Sr2ScSbO6, slab model of the (010) surface, about 11 Å thick, with Se for the outermost O
functional: PBEsol
nearest-neighbor distance averaged over all atoms: 2.146 Å
z_max − z_min of the atomic positions: 12.43 Å
substituent–host nearest-neighbor distance in the film: 2.432 Å